Simulation summary

ordered Mg₀.₁₂₅Zn₀.₈₇₅Se in F4̄3m, interstitial Li atom (Liᵢ), ordered phase of the alloy by DFT-HSE06 (remark: a lower state may be missing; this method missed its lab check) => most positive thermodynamically stable charge state 1 e, lowest thermodynamically stable charge state 0.00 e
MgZn3Se4 in P-43m, interstitial Cu, an ordered alloy by DFT-HSE06 (remark: a lower state may be missing; this method missed its lab check) => most positive thermodynamically stable charge state 1 e, lowest thermodynamically stable charge state 0.00 e